Computed values

According to r²SCAN, CaPdPtGa2 (space group I-4m2) has an average Ca Bader charge of 1.44 e, an average Pd Bader charge of -0.59 e, an average Pt Bader charge of -1.10 e and an average Ga Bader charge of 0.12 e.
According to r2SCAN+rVV10 shifted to the HSE06 gap, Sr3AsP (space group P21/c) has a refractive index n along [010] at λ = 589 nm of 3.41, a refractive index at 589 nm at 34° to the c axis of 3.48 and a refractive index at 589 nm in a direction 26° from the a axis of 3.60.
According to r2SCAN+rVV10, gallium niobate (space group I-4) has a calculated derivative of the smallest direct gap with respect to ln V of -0.42 eV and a bulk modulus of 5.7 GPa.
At the r²SCAN level, Ti2RhAu (space group P4/mmm) shows a plasma frequency of 4.77 eV, a v_F,rms of 4.46 ×10⁵ m/s, a product of resistivity and mean free path of 10.1 ×10⁻¹⁶ Ω m², a minimum plasma energy ħω_p of 4.40 eV, an ω_p,max of 5.44 eV and a figure of merit ρλ along the optimal transport axis of 8.42 ×10⁻¹⁶ Ω m².
According to r²SCAN, Ag5Au2Zn4 (space group C2/m) has a N(E_F) of 0.24 per eV per atom.
According to r²SCAN, ZrPd5Al (space group P4/mmm) has an imaginary dielectric function ε_2 (interband only) at 0.5 eV of 2.9, an imaginary dielectric function ε_2 (interband only) at 0.75 eV of 4.0, an imaginary dielectric function ε_2 (interband only) at 1 eV of 7.9, an imaginary dielectric function ε_2 (interband only) at 1.25 eV of 9.3, an imaginary dielectric function ε_2 (interband only) at 1.5 eV of 15 and an imaginary dielectric function ε_2 (interband only) at 2 eV of 34.
At the r²SCAN level, Y2Co2Zn (space group Immm) shows an yttrium 4d occupation number per atom of 2.3, an occupied Y 4d band center relative to the Fermi level of -1.99 eV, a cobalt 3d occupation number per atom of 7.9, an occupied Co 3d band center relative to the Fermi level of -2.02 eV, a zinc 3d occupation number per atom of 9.9 and an occupied Zn 3d band center relative to the Fermi level of -7.30 eV.
At the r²SCAN level, Ag4Zn2Al3 (space group C2/m) shows a formation energy of -0.01 eV atom⁻¹.
According to r2SCAN+rVV10, C8H8O3S (space group P21/c) has a sulfur 3p occupation number per atom of 1.7 and an occupied S 3p band center relative to the valence band maximum of -6.54 eV.
According to r²SCAN, Pt4Cu3Ga (space group I4/mmm) has a modulus of elasticity in shear of 64.8 GPa, a Young modulus of 177 GPa, a Poisson's ratio ν of 0.36, a density of 15.8 g cm⁻³, a bulk modulus of 212 GPa and an elastic anisotropy (universal index) of 1.6.
At the r²SCAN level, Sc2Ni6Si (space group P-3m1) shows a N(E_F) of 0.48 per eV per atom.
At the r²SCAN level, LaRh5SnP2 (space group P4/mmm) shows a La 5d contribution to N(E_F) in states per eV per La atom of 0.33, a La 4f contribution to N(E_F) in states per eV per La atom of 0.071, a Rh 4d contribution to N(E_F) in states per eV per Rh atom of 0.35, a Sn 5s contribution to N(E_F) in states per eV per Sn atom of 0.11, a Sn 5p contribution to N(E_F) in states per eV per Sn atom of 0.14 and a P 3p contribution to N(E_F) in states per eV per P atom of 0.31.